Formula  System  Theory  Remark  Reverse barrier (from the adsorbed products) [eV]
α-cristobalite SiO2(101) with 4.9 single silanols per nm²  reaction Zn-O-H* + InMe3 → Zn-O-InMe2* + CH4 (next cycle's ligand exchange; following O-H* + ZnMe2 → O-ZnMe* + CH4 and then O-ZnMe* + H2O → O-Zn(OH)* + CH4; the grafted Zn is bonded to one O and one OH of the surface), 1.63 nm² cell  HSE06-D3(BJ)//r2SCAN+rVV10 with a ωB97M-V cluster correction  r2SCAN+rVV10 missed its lab check on barriers; a lower path may exist; other bonds change too  1.71